Simulation summary

InGa3Al2N6 (P3m1), neutral interstitial N (N_{i}), 36-atom cell | HSE06@PBE | computed max. energy gap near E_F: 1.180 eV | computed occupied-unoccupied gap: 1.180 eV | M_tot per cell: 1 μB | largest atomic spin magnetic moment: 0.223 μB
HfZrGe2O8 (I-4), neutral Ge vacancy (V_{Ge}) (site 2 of 2), 24-atom cell | DFT-PBEsol | computed max. energy gap near E_F: 3.945 eV | computed occupied-unoccupied gap: 0.000 eV
MgF2 (Imma), Bi atom occupying a Mg lattice site (Bi_{Mg}), 1 in 8 | PBE+D4 | computed max. energy gap near E_F: 3.807 eV | computed occupied-unoccupied gap: 1.126 eV; vs lab value: undoped MgF2 (P42/mnm): optical gap = 11.8 eV (single crystal)
beta-Ge3N4, neutral H in an interstitial position (H_{i}), 28-atom cell | DFT-HSE06 | computed max. energy gap near E_F: 3.016 eV | computed occupied-unoccupied gap: 0.000 eV
Mg2Zn3SeTe4 (Cm), neutral Te vacancy (site 4 of 4), 30-atom cell | HSE06@PBE | computed max. energy gap near E_F: 1.074 eV | computed occupied-unoccupied gap: 1.074 eV
ScIn3Al2N6 (P3m1), neutral Al-on-In antisite (site 3 of 3), 36-atom cell | DFT-PBE | computed max. energy gap near E_F: 0.903 eV | computed occupied-unoccupied gap: 0.903 eV
Cd6SSe5 (Cm), neutral Se vacancy (V_{Se}) (site 2 of 5), 24-atom cell | HSE06@PBE | computed max. energy gap near E_F: 1.367 eV | computed occupied-unoccupied gap: 1.367 eV
In2AlAs3 (P3m1), neutral In vacancy (V_{In}) (site 2 of 2), 24-atom cell | r²SCAN+rVV10 | computed max. energy gap near E_F: 0.570 eV | computed occupied-unoccupied gap: 0.000 eV